chalcopyrite BeGeAs₂ | HSE06 hybrid DFT | average volume per atom 19.7 A^3/atom
WAl2C2 (P-6m2) | r2SCAN meta-GGA | average volume per atom 11.6 A^3/atom
Be1 Ta1 Te1 (Cmcm) | r2SCAN meta-GGA | average volume per atom 19.4 A^3/atom
Li4 O5 W1 (P1̄) | r²SCAN+U | average volume per atom 8.9 A^3/atom